DFT results

According to r²SCAN, an O atom (bonded to 2 Ga and 1 Zn; 3.30 Å from the defect) at interstitial H (charge -1; as H on metal; nearest metals Zn at 1.6 Å, In at 2.1 Å, Zn at 2.8 Å, In at 3.0 Å and Ga at 3.3 Å) in a-InGaZnO₄ (remark: such values missed their lab check; a learned potential made the glass; usually not the lowest form at this charge; the sign means little, as η is near 1) has a quadrupole coupling C_Q of ¹⁷O of -4.99 MHz and a field-gradient asymmetry η of 0.98.
According to r²SCAN, an O atom (bonded to 1 In, 2 Ga and 1 Zn; 2.70 Å from the defect) at interstitial H (charge -1; as H on metal; nearest metals Ga at 1.6 Å, Zn at 2.1 Å, Ga at 2.6 Å, Zn at 2.7 Å and Ga at 3.1 Å) in amorphous multicomponent oxide with In, Ga and Zn cations in a mole ratio of 1:1:2 (remark: such values missed their lab check; a learned potential made the glass; usually not the lowest form at this charge) has a quadrupole coupling C_Q of ¹⁷O of 2.12 MHz and a field-gradient asymmetry η of 0.64.